Computed values

When a surface Ga atom (bonded to 3 N, and to N of the adsorbate; level with the adsorbate-free surface's top heavy atom; Ga-N 1.86 to 2.00 Å, Ga-adsorbate N 2.15 Å) beside the adsorbed product of the step NH3 → NH2* + H* (NH3 dissociates at a bond to H) on bare, unpassivated (10-10) GaN (areal coverage of 1.01 per square nanometer) is calculated with HSE06 ΔSCF on r2SCAN+rVV10 geometries (remark: its lab check passed, but had no case like this; its calibration, in a metal, may not carry over; the product may have lower forms), the BE(Ga 2p3/2) relative to E_vac of the surface prior to adsorption (single-line experimental calibration) is 1121.90 eV.